Simulation summary

crystal & space group & system & functional & closest iron–selenium distance, charge state +2 [angstrom] & closest iron–selenium distance, charge state +1 [angstrom] & closest iron–selenium distance, charge state 0 [angstrom] & closest iron–selenium distance, charge state -1 [angstrom] \\
\hline
2H-MoSe2 & P63/mmc & interstitial Fe & r2SCAN+rVV10 & 2.53 & 2.27 & 2.23 & 2.22 \\